Calculated properties

## NiAs-type SnCu (P63/mmc), Pd substituting for Sn, 25% Pd
WC results
density of states within about 0.4 eV of the Fermi level: 0.448 states/eV per atom

## Ba1 O6 Pb1 Zr2 (Cm), neutral oxygen vacancy defect (v$_\text{O}$) (site 3 of 4), periodic cell with 30 atoms
r2SCAN meta-GGA results
mean outward shift of the defect site's first shell of neighbours: 0.162 Å
largest shift of a host atom: 0.914 Å

## La1 Pd1 Sn2(0 0 1) surface (Cmcm), 4.6 Å thick layer
r²SCAN+SOC results
remark: doubtful: it includes the strain energy of another functional's geometry
surface energy: 0.89 J/m2

## C1 N1 Zr6 (P-31c), phosphorus replacing nitrogen (P$_\text{N}$), 1 of 4 replaced
r2SCAN meta-GGA results
substitution energy: 1.58 eV

## Mo3 Nb2 Se10, 2D sheet
GFN1-xTB (tight binding) results
density of states within about 0.4 eV of the Fermi level: 0.683 states/eV per atom

## ordered Zr$_{0.75}$Ti$_{0.25}$O$_{2}$(1 0 0) surface (Cmmm), 10.1 Å thick layer
SG4 results
ionization energy: 6.90 eV

## P3 Tc1(0 1 0) surface (Pnma), 7.7 Å thick layer
vdW-DF3-opt1 results
calculated band gap: 0.00 eV

## Mg1 Na1 O2 Rb1, (001) thin film, slab thickness of about 9 Å, indexed in the ordered cell, Rb atoms nearest the surface replaced with Cs
DFT-LDA results
calculated smallest direct gap: 1.302 eV

## Cd3 Se2 Te1(0 1 0) surface (Fdd2), 13.2 Å thick layer
DFT (PBEsol) results
ionization energy: 5.52 eV

## PtNiCu2Al6 (P3m1), neutral Cu vacancy (next to 8 Al and 3 Pt), 30-atom cell
MS1 results
density of states within about 0.4 eV of the Fermi level: 0.211 states/eV per atom

## Ga1 Se1 Zr1(1 0 0) surface (P4/nmm), 9.1 Å thick layer
HISS results
remark: doubtful: it includes the strain energy of another functional's geometry
surface energy: 1.52 J/m2

## Ba1 Ga1 In2(0 1 0) surface (Amm2), 7.6 Å thick layer
HSE06 hybrid DFT results
density of states within about 0.2 eV of the Fermi level: 0.525 states/eV per atom